* α-cristobalite SiO₂(101) with single silanols (one OH per surface Si) at 4.9 per nm², reaction O-SiPh(OMe)2* + H2O + H2O → O-SiPh(OH)(OMe)* + MeOH + H2O (co-reactant's ligand exchange; following O-H* + SiPh(OMe)3 → O-SiPh(OMe)2* + MeOH; the grafted Si is bonded to one O of the surface), 1.63 nm² slab cell: HSE06-D3(BJ)//r2SCAN+rVV10 (remark: r2SCAN+rVV10 missed its lab check on barriers; a higher saddle may lie on the way) ΔE‡ (from the adsorbed state) 1.33 eV, ETS relative to separated reactants 0.01 eV, ΔE‡_rev (adsorbed products) 0.98 eV, ΔE‡_overall, largest rise from any state to a subsequent one, desorption step included 1.35 eV
* Si(100)-(2×1), with one F on each dimer atom, etch step (*Si)GeF3 + HF(g) → *SiH + GeF4(g) (HF breaking the last Ge-Si back bond; once the site has reacted with 2 F2; Ge in place of the reacting Si atom), 1.18 nm² cell: HSE06-D3(BJ)//r2SCAN+rVV10 (remark: r2SCAN+rVV10 missed its lab check on barriers) barrier height measured from the adsorbed state 2.23 eV, transition state energy with respect to the separated reactants 1.94 eV, barrier for the reverse step, starting from the adsorbed products 2.26 eV, max_(i<j) (Ej − Ei) along the reaction path, including desorption 2.23 eV